DFT results

## Sc₃Cu₂Al (space group No. 123), neutral antisite Al on the Cu sublattice, supercell of 24 atoms
r²SCAN results
density of states within about 0.4 eV of the Fermi level: 0.629 states/eV per atom

## D022 TaPd₃
PBEsol+DMFT results
largest lasting moment of a d shell in the paramagnet: 0.000 μB
largest instantaneous moment of a d shell: 0.772 μB